Calculated properties

Within r²SCAN, Y2ThCo (space group Pnma) (remark: the magnetic order is undecided) is found to have a largest atomic moment of 0.09 μB, a magnetisation of 0.09 T and a size of the spin polarisation at Fermi level of 26 %.